Calculated properties

## MnSnCl4 [Fdd2]
r2SCAN+U results
largest altermagnetic splitting: 0.15 eV
mean altermagnetic splitting: 0.033 eV
lead of the best altermagnetic order over the best other: 2.5 meV per magnetic atom

## copper(II) bromide [C2/m]
HSE06+D3 results
computed least direct gap: 2.08 eV
density: 5.05 g/cm³
energy above competing phases: -115 meV/atom
lab value: density = 4.8 g/cm³

## MgHfH6 [Pm-3]
GGA-PBE results
formation energy: -0.2 eV/atom

## BaGe2S5 [Fd-3m]
r²SCAN results
electronic permittivity by r2SCAN: 4.62